Formula; Method; Remark; Log10 of the forward rate constant in s⁻¹ (200 °C); Log10 of the forward rate constant in s⁻¹ (300 °C); Log10 of the forward rate constant in s⁻¹ (400 °C); Log10 of the backward rate constant in s⁻¹ (300 °C, per site at unit coverages)
the reaction Mo(PF2)(PF3)* → Mo(PF2)* + PF3* on Mo(110); harmonic transition-state theory on optB88-vdW//rev-vdW-DF2; "the same calculation in rev-vdW-DF2 missed its lab check on barriers; no saddle was found on the path"; 8.8; 9.7; 10.3; 12.6
dissociation of adsorbed CHCH(O)CHC into adsorbed CCHCH(C)O and H on Ru(0001); harmonic transition-state theory on optB88-vdW//rev-vdW-DF2; the same calculation in rev-vdW-DF2 missed its lab check on barriers; 10.0; 10.6; 11.0; 8.0